a-InGaZnO4 at a low density of 4.75 g/cm³, Ga atom (bonded to 4 O; 2.42 Å from the defect) at interstitial H (charge +1; as a hydroxyl; nearest metals Ga at 2.4 Å, Zn at 2.5 Å, Zn at 2.7 Å, Zn at 2.7 Å and Zn at 3.2 Å)
functional: LAK on r²SCAN geometries
remark: such values missed their lab check; a learned potential made the glass; the sign means little, as η is near 1
quadrupole interaction constant C_Q of the ⁷¹Ga nucleus: -18.0 MHz

silanol-terminated α-quartz SiO2(0001) slab (geminal SiOH: 9.7 nm⁻²), C atom (bonded to 3 H and C; one of 3 alike) of intact adsorbed AlEt3, coverage 0.70 per nm²
functional: HSE06 ΔSCF on r²SCAN+rVV10 geometries
remark: not checked against measurements
C 1s chemical shift ΔE_b against C with 3 H and one C as neighbours in a free triethylaluminium (TEAl) molecule: -0.88 eV

AlEt3 adsorbed on Ru(0001), with a quarter layer of O in hcp hollows (2×2), coverage 0.99 per nm², intact
functional: r²SCAN+rVV10
shortest interfacial H-Ru bond, adsorbate H to substrate Ru: 1.97 angstrom
shortest interfacial Al-O bond, adsorbate Al to substrate O: 1.87 angstrom
largest C-H bond length change upon adsorption: 0.047 angstrom
largest Al-C bond length change upon adsorption: 0.038 angstrom
maximum change in C–C bond length upon adsorption: -0.013 angstrom